Computed values

Compound; Symmetry; System; Method; Remark; Result
V2Ru3; I4/mmm; Zr substituting for V, 1 in 10; HSE06; -; average DOS within approximately ±0.4 eV of the Fermi level 0.435 states/eV per atom
Y8Te; P-62m; neutral native Te interstitial (Te_i), cell size N_atoms = 27; PBEsol; -; average DOS within approximately ±0.4 eV of the Fermi level 1.202 states/eV per atom
Sn3Ge3Si; P1; neutral Ge on the Sn site (GeSn) (site 1 of 6), cell size N_atoms = 42; HSE12s; doubtful; average DOS within approximately ±0.4 eV of the Fermi level 0.054 states/eV per atom
Pd13Al9; P-3m1; In substitutional on Al (InAl) (site 1 of 3), 1 out of 18; r2SCAN+rVV10; -; average DOS within approximately ±0.4 eV of the Fermi level 0.300 states/eV per atom
Sn2Ge5; Cm; As substitutional on Ge (AsGe) (site 3 of 10), 1 out of 30; HSE06; -; average DOS within approximately ±0.4 eV of the Fermi level 0.102 states/eV per atom
TaMo3S7Te; P3m1; As substitutional on S (AsS) (site 1 of 7), 1 out of 28; optB88-vdW; -; average DOS within approximately ±0.4 eV of the Fermi level 0.247 states/eV per atom
V8SO15; Imm2; -; OFR2; -; "average DOS within approximately ±0.4 eV of the Fermi level 0.451 states/eV per atom; spin polarization ratio near the Fermi energy 92.33 %; largest single-site spin moment (m_max) 1.194 μ_B"
TiMoPt2Al4; Pmm2; -; HSE06; -; average DOS within approximately ±0.4 eV of the Fermi level 0.458 states/eV per atom